DFT results

GGA-PBEsol run on In2GaSb3 (P3m1), (11-20) surface, 9.0 Å film finished: specific surface energy = 0.44 J m⁻²
PET-OMAD-S (machine-learned potential) run on (11-20) Y2ScAlN4 surface (R3m), 4.9 Å thin film finished: specific surface energy = 2.46 J m⁻²
DFT-LDA run on (001) RhSn surface (P2_13), 7.6 Å thin film finished: specific surface energy = 1.29 J m⁻²
SevenNet-l3i5 (machine-learned potential) run on rutile VO2 (P42/mnm), (001) surface, 5.6 Å film finished: specific surface energy = 1.07 J m⁻²